DFT results

Task: estimate the r2SCAN meta-GGA result for TaCo2B2 (#139).
Answer: interband ε_2 at 3 eV 13 and interband ε_2 at 5 eV 9.3

Q: What does r2SCAN meta-GGA give for PdRhO3 (#65)?
A: The interband ε_2 at 3 eV is 10 and the interband ε_2 at 5 eV is 6.4.